At the PET-OMAD-S (machine-learned potential) level, Pb3CdSnTe5 [R3m, rhombohedral] (+1.6% biaxial strain in the (0001) plane) shows an energy relative to the unstrained cell of 2.396 meV/atom and a mean in-plane stress, positive in tension of 0.760 GPa.

At the r²SCAN level, Cr3Hf2Ta3C8 [P2/m] (remark: doubtful) shows a volume of 11 Å³/atom.